Simulation summary

## C8H16Cl2N2OPtS (P-1)
r2SCAN+rVV10 results
E_f: -0.23 eV/atom